Calculated properties

MgN2Zn2 [P-3m1] was studied in HSE06, where its net magnetization equals 0.00 μB per atom.
AlSbO4 [P2/c] was studied in PBE, where its net magnetization equals 0.00 μB per atom.
Within rev-vdW-DF2, Au3PSe [R3m] is found to have a net magnetization of 0.00 μB per atom.
Within r²SCAN+rVV10, KMn2S4V [P2] is found to have a net magnetization of 0.00 μB per atom.
Within HSEsol, Al2BeTe4 [I-4] is found to have a net magnetization of 0.00 μB per atom.
MgO6Sr2Te [P2_1/c] was studied in PBE, where its net magnetization equals 0.00 μB per atom.
Cl9K3W2 [R3] was studied in r²SCAN+U, where its net magnetization equals 0.00 μB per atom.
Within r²SCAN+U, CoF4Tl [P4/mbm] is found to have a net magnetization of 0.00 μB per atom.
Within r2SCAN, BiNi9Ta2 [I4/mmm] is found to have a net magnetization of 0.00 μB per atom.
Zr2C [Pa-3] was studied in PBE, where its net magnetization equals 0.00 μB per atom.
Sr2P2Se6 [P21/c] was studied in r²SCAN+rVV10, where its net magnetization equals 0.00 μB per atom.
cubic double perovskite CoIrO6Sr2 was studied in r2SCAN, where its net magnetization equals 0.60 μB per atom.
Within r²SCAN+U, Co3NaO4 [I-42m] is found to have a net magnetization of 0.25 μB per atom.
Within r2SCAN, AuCrSe2 [P6_3/mmc] is found to have a net magnetization of 0.00 μB per atom.
Within r2SCAN, EuO4Sb [P2_1/c] (remark: the magnetic order is undecided) is found to have a net magnetization of 1.00 μB per atom.
Li4PdCdGe2 [P-4m2] was studied in r2SCAN, where its net magnetization equals 0.00 μB per atom.
Within r2SCAN, ordered CdGe0.5Si0.5P2 [I-4] is found to have a net magnetization of 0.00 μB per atom.
Ge2Se3Si [Cm] was studied in r²SCAN+rVV10, where its net magnetization equals 0.00 μB per atom.
Within HSE06, BaK2O2 [C2/c] is found to have a net magnetization of 0.00 μB per atom.
Within HSE06, C3Li5NaO9 [C2] is found to have a net magnetization of 0.00 μB per atom.
Within rev-vdW-DF2, CuH2Ti2 [I4/mmm] is found to have a net magnetization of 0.00 μB per atom.
SrLaCoFeO6 [R3] was studied in r2SCAN (remark: the magnetic order is undecided), where its net magnetization equals 0.59 μB per atom.
Within rev-vdW-DF2, NH3Br [Cm] is found to have a net magnetization of 0.00 μB per atom.
Cr3NbO8 [P21/c] was studied in r²SCAN+U, where its net magnetization equals 0.58 μB per atom.
B2CrMnO6 [P-1] was studied in PBE, where its net magnetization equals 0.00 μB per atom.
MnO5Se2 [C2/c] was studied in r²SCAN+U, where its net magnetization equals 0.00 μB per atom.
Ba2BiBr5Sr2 [Immm] was studied in r²SCAN+rVV10, where its net magnetization equals 0.00 μB per atom.
ordered Ta1.25Nb1.75ReOs [Pmmm] was studied in r2SCAN, where its net magnetization equals 0.00 μB per atom.
Within HSE06, pyrochlore Lu2O7Ti2 [Fd-3m] is found to have a net magnetization of 0.00 μB per atom.
Within r2SCAN, Al6Fe6Gd [Immm] is found to have a net magnetization of 0.40 μB per atom. In the lab, Gd(Fe0.50Al0.50)12 (alloy, ThMn12 type, I4/mmm) shows a saturation moment per atom of 0.162 μB (300 K, magnetization).
C2LaLiN4 [C2/c] was studied in r2SCAN, where its net magnetization equals 0.00 μB per atom.
LaLuS3 [Cmcm] was studied in PBE, where its net magnetization equals 0.00 μB per atom.